Calculated properties

- Ge2 Sn1 [P3m1], substitutional In impurity at the Sn site (In_Sn) (site 2 of 2), 1 out of 8: DFT-PBE substitution energy E_sub 0.24 eV
- Mg1 O6 Zn5 [Cm], substitutional Sn impurity at the Zn site (Sn_Zn) (site 1 of 5), 1 out of 15: MACE-MPA-0 (machine-learned potential) substitution energy E_sub 1.69 eV
- Nb1 S1 Se3 Ta1 [P3m1], substitutional Lu impurity at the Ta site (Lu_Ta), 1 out of 4: PET-OMat-S (machine-learned potential) (remark: doubtful: it includes the strain energy of another functional's geometry) substitution energy E_sub -0.44 eV
- tetragonal lanthanum dicarbide, substitutional Ba impurity at the La site (Ba_La), 1 out of 8: DFT-PBEsol substitution energy E_sub 1.48 eV
- mercury selenide [P3_221], substitutional Cd impurity at the Hg site (Cd_Hg), 1 out of 12: r2SCAN+D3(BJ) substitution energy E_sub -0.74 eV
- Mo1 Te4 W1 [P-6m2], substitutional Sb impurity at the Te site (Sb_Te) (next to 3 W), 1 out of 16: rVV10 substitution energy E_sub 1.11 eV
- rock-salt ZrN [Fm-3m], As substituting for N, 1 in 16: DFT-PBEsol substitution energy E_sub 4.92 eV
- Al7 Cu1 [P2/m], substitutional Sn impurity at the Al site (Sn_Al) (site 2 of 5), 1 out of 28: DFT-PBEsol substitution energy E_sub 0.68 eV
- Sc2GaN3 [Cmc21], Cd substituting for Sc, 1 in 12: r2SCAN+SOC (remark: doubtful: it includes the strain energy of another functional's geometry) substitution energy E_sub 6.01 eV
- H4 Li2 Pt1 [I4/mmm], substitutional In impurity at the Pt site (In_Pt), 1 out of 4: DFT-PBE (remark: doubtful: it includes the strain energy of another functional's geometry) substitution energy E_sub 3.13 eV
- ZrNBr, C substituting for N in a sheet, 1 in 8: DFT-PBE (remark: doubtful: it includes the strain energy of another functional's geometry) substitution energy E_sub 3.94 eV
- In3Al5Sb8 [Pm], Te substituting for Sb (site 4 of 8), 1 in 16: SevenNet-0 (machine-learned potential) substitution energy E_sub -0.27 eV
- In3Ga2AlP6 [Cm], Pb substituting for Ga (site 2 of 2), 1 in 6: DFT-PBEsol (remark: doubtful) substitution energy E_sub 1.62 eV
- B1 lead telluride, substitutional Sb impurity at the Pb site (Sb_Pb), 1 out of 16: DFT (LDA) (remark: doubtful) substitution energy E_sub 0.96 eV
- chromium disilicide [I4/mmm], substitutional Re impurity at the Cr site (Re_Cr), 1 out of 9: DFT-r2SCAN (remark: doubtful: it includes the strain energy of another functional's geometry) substitution energy E_sub -0.07 eV
- C3 Ge1 Si3 Sn1 [P3m1], substitutional Al impurity at the Si site (Al_Si) (next to 3 C), 1 out of 12: DFT (LDA) (remark: doubtful: it includes the strain energy of another functional's geometry) substitution energy E_sub -1.28 eV
- Se5 Te3 W4 [P3m1], substitutional Nb impurity at the W site (Nb_W) (site 2 of 4), 1 out of 12: DFT-PBE (remark: doubtful: it includes the strain energy of another functional's geometry) substitution energy E_sub -1.17 eV
- C1 Ge1 Si2 [P3m1], substitutional Bi impurity at the Ge site (Bi_Ge), 1 out of 9: LAK (remark: doubtful: it includes the strain energy of another functional's geometry) substitution energy E_sub 3.34 eV
- Ga2 In1 N3 [P6_3mc], substitutional Ti impurity at the In site (Ti_In), 1 out of 6: RPBE (remark: doubtful: it includes the strain energy of another functional's geometry) substitution energy E_sub -3.28 eV
- Al3 Pt2 [P-3m1], substitutional Si impurity at the Al site (Si_Al) (6-fold site), 1 out of 18: SevenNet-0 (machine-learned potential) substitution energy E_sub 0.87 eV
- Mg6Cu16Si7-type Hf6Ni16Ge7, substitutional In impurity at the Ge site (In_Ge) (site 2 of 2), 1 out of 7: DFT-PBE (remark: doubtful: it includes the strain energy of another functional's geometry) substitution energy E_sub 1.43 eV
- S1 Sb2 Se1 Te1 [P-1], substitutional P impurity at the S site (P_S), 1 out of 6: DFT-PBEsol substitution energy E_sub 1.00 eV
- Ge1 Si2 Sn1 [Pmm2], substitutional vanadium impurity at the Si site (next to 2 Si and 2 Sn), -2.4% biaxial strain in the (001) plane ({001} in the parent tetragonal cell), 1/16 doping: DFT-PBE (remark: doubtful) substitution energy E_sub 2.20 eV
- InGaSe2 [R3m], Hg substituting for Ga, 1 in 7: PBE+D4 (remark: doubtful: it includes the strain energy of another functional's geometry) substitution energy E_sub 0.97 eV
- In4PAs3 [R3m], Se substituting for As (site 1 of 3), 1 in 12: DFT-PBEsol (remark: doubtful) substitution energy E_sub -0.12 eV
- CrMoCN [P-6m2], B substituting for C, 1 in 8: DFT-r2SCAN substitution energy E_sub 0.29 eV
- Ag1 Al4 Ni2 Ru1 [P4/mmm], substitutional Cu impurity at the Ag site (Cu_Ag), 1 out of 4: DFT-PBE (remark: doubtful: it includes the strain energy of another functional's geometry) substitution energy E_sub -0.75 eV
- Na1 O2 Tl1 [R-3m], substitutional N impurity at the O site (N_O), 1 out of 14: DFT-r2SCAN substitution energy E_sub 4.69 eV
- Ni3PtSi4 [Pm], Co substituting for Ni (site 2 of 3), 1 in 12: DFT-PBEsol substitution energy E_sub -0.28 eV
- zinc-blende InP [F-43m], Pb substituting for In, 1 in 27: SevenNet-l3i5 (machine-learned potential) substitution energy E_sub 0.96 eV
- wurtzite GaN [P63mc], P substituting for N, 1 in 18: SevenNet-l3i5 (machine-learned potential) substitution energy E_sub 2.62 eV
- C2 Nb1 Ta1 [R-3m], substitutional W impurity at the Nb site (W_Nb), 1 out of 7: DFT-PBE substitution energy E_sub 1.65 eV